First-principles data

When single Si atom on free-standing graphene, V6 vacancy (one missing hexagon) is calculated with r2SCAN+rVV10 (remark: r2SCAN+rVV10 missed the one such barrier measured; the top is no saddle, but the path's highest minimum), the relative energy ΔE at the permeation TS (vs. free atom) is -6.96 eV and the penetration TS energy referenced to an adatom on the defect-free sheet is -6.39 eV.